Q: What does r²SCAN+rVV10 give for RuO4 adsorbed on a full inhibitor layer of isopropanol (bound by iPrOH → C3H7O* + ½ H2; 3.8 per nm²) on clean Ru(0001) surface (1.57 nm² of surface per supercell) (remark: the inhibitors move aside, over an unknown barrier)?
A: The shortest distance from the molecule's O to the surface's Ru is 1.93 Å, the z-position of the precursor Ru relative to the top heavy atom of the undisturbed layer is -1.2 Å and the Q_Bader(adsorbate) is -1.71 e.